Simulation summary

Within MACE-MPA-0 (machine-learned potential), Fe4RuV (F-43m) is found to have a Hill-averaged shear modulus G_H of 93.11 GPa, a Young's modulus (Voigt–Reuss–Hill average) of 236.5 GPa, an elastic constant C11 of 290.2 GPa, an elastic constant C12 of 112.0 GPa, an elastic constant C44 of 95.89 GPa and a polycrystalline Poisson's ratio ν (Hill average) of 0.270.
Within MACE-MPA-0 (machine-learned potential), Sc2Li2STe3 (C2) is found to have a bulk elastic modulus of 21 GPa.
Within DFT-r2SCAN, LuLaN2 (R-3m) is found to have an electron effective mass m* of 0.19 m_0.
PNO2F6 (Cmmm) was studied in PBEsol+D3 (remark: doubtful: it relaxed to a cell whose proportions differ from the given one's by over 8%), where its lowest ω_opt(Γ) (< 0 if imaginary) equals 21.84 cm⁻¹.
Within DFT (LDA), NaAlSnSe4 (I-4) is found to have a volume of 27.3 A^3/atom.
ordered Cd0.5Zn0.5S (P3m1) was studied in PET-OMAD-S (machine-learned potential), where its orientation-averaged phonon thermal conductivity at 300 K equals 6.984 W/m-K, its in-plane (⊥ c) lattice thermal conductivity at 300 K equals 7.369 W/m-K, its phonon thermal conductivity along the c-axis at 300 K equals 6.216 W/m-K and its isotropic average of the lattice thermal conductivity tensor at 300 K in the absence of isotopic disorder equals 7.230 W/m-K.
Au4Zn3Ca (P4/mmm) was studied in DFT-HSE06, where its lowest ω_opt(Γ) (< 0 if imaginary) equals -25.96 cm⁻¹.
Within DFT-HSE06, Y6SbAs3Se2 (C2) is found to have a calculated electronic band gap of 0.00 eV.